r2SCAN predicts that Ni_Co in CoFe2 (P-3m1) (1/9 substitution) has a substitution energy E_sub of 0.49 eV.
r2SCAN gives Pb_Ga in AgGaSe4Zn2 (Pm) (1/4 substitution) a substitution energy E_sub of 0.90 eV.
HSE06 gives Lu substituting for La (next to 4 Ag and 8 Si) in La2AgSi3 (Fmmm) (1 in 8) a substitution energy E_sub of 0.81 eV.
N12 predicts that Bi_Pd in MoSi2-type PdTi2 (1/9 substitution) (remark: doubtful: it includes the strain energy of another functional's geometry) has a substitution energy E_sub of 1.38 eV.